Simulation summary

Calculations on an O atom (neighbours Ga at 1.83 Å (which has 4 O), Zn at 2.04 Å (4 O), In at 2.20 Å (6 O); 3.07 Å from the defect) at an O vacancy (charge +1; the missing O was bonded to 1 Ga and 2 Zn; nearest metals Ga at 1.8 Å, Zn at 2.0 Å, Zn at 2.3 Å, Ga at 3.2 Å and Ga at 3.5 Å) in amorphous phase of In-Ga-Zn-O with 1:4:1 cation stoichiometry with LAK on r²SCAN geometries (remark: not checked against measurements; a learned potential made the glass; this form is never the stable one in HSE06) yield a ¹⁷O isotropic hyperfine coupling constant of -28.4 MHz, a ¹⁷O HFC tensor principal value of least magnitude of -22.1 MHz, a ¹⁷O hyperfine principal value (intermediate in magnitude) of -22.2 MHz and a largest-magnitude principal component of the oxygen-17 hyperfine interaction of -41.0 MHz.

Calculations on PCl3 adsorbed on amorphous Al2O3 with 7.2 OH/nm² (simulation cell cross-section 1.11 nm²) with ωB97M-V//r²SCAN+rVV10 (remark: not checked against measurements; includes a surface proton's move; one patch of a glass that a learned potential made; the slab has a lower form) yield a molecular adsorption energy, E(surface + molecule) − E(surface) − E(molecule) of -0.77 eV.

Calculations on the gas-phase reaction ZnMe(NEtMe) → ZnHMe + MeN=CHMe with CCSD(T)//PBE0-D3(BJ) (remark: not checked against measurements) yield an enthalpy of reaction at 298 K of 98.0 kJ mol⁻¹.

Calculations on Al_In in c-In2O3 (charge 0, on the In site with 6 O at 2.18 Å, atom: In with 6 O at 2.17 to 2.20 Å, 5.1 Å from the defect) with HSE06 ΔSCF on r²SCAN geometries (remark: such values missed their lab check, which had only other elements) yield an In 3d XPS chemical shift vs. the equivalent site in the defect-free crystal of 0.04 eV and an In 3d core-level shift with respect to the site-averaged pristine bulk value of 0.00 eV.

With scalar-relativistic r²SCAN, we obtain for a pair of neutral Pd and W atoms in vacuum (most stable electronic state found, plus sign indicates excess positive charge on the W side) a dipole moment at R = 0.9 Å of 2.29 D, a dipole moment at R = 1 Å of 2.28 D, a dipole moment at R = 1.1 Å of 2.18 D, a dipole moment at R = 1.2 Å of 1.28 D, a dipole moment at R = 1.3 Å of 1.38 D and a dipole moment at R = 1.4 Å of 0.27 D.

Calculations on a Hf atom (in C6H18HfN3; bonded to 3 N, and to 2 N of the surface) of the adsorbed product of the step N-Hf(NEtMe)3* + NH3 → N-Hf(NH2)(NEtMe)2* + HNEtMe (earlier: Hf(NEtMe)4 binds at N-H and loses NEtMe as HNEtMe) on β-Si3N4(0001) slab terminated by 6.0 NH2 and 6.0 NH per square nanometer of surface (0.67 nm⁻² coverage) with r²SCAN ΔSCF on r²SCAN+rVV10 geometries (remark: its lab check passed, but had no case like this; its calibration, in a metal, may not carry over; the product may have lower forms; less sure for a transition metal in a compound) yield a Hf 4f7/2 BE (vs. E_vac of the adsorbate-free surface, one-point calibration to experiment) of 19.15 eV.

Calculations on the reaction Ru(dmbd)(CO)2* → Ru(dmbd)(CO)* + CO* on Ru(10-15) (dmbd: 2,3-dimethylbutadiene) with rev-vdW-DF2 (remark: this method puts whole depositions too far uphill; a bond is so stretched that an adsorbate may be little more than its pieces) yield a reaction energy for separately adsorbed reactants and products of -0.12 eV.

Calculations on the gas-phase dissociation Si(iPr)Cl3⁺ → SiCl3 + iPr⁺ with ωB97M-V//ωB97X-D3(BJ) (remark: not checked against measurements) yield an E_diss at 0 K of 1.31 eV.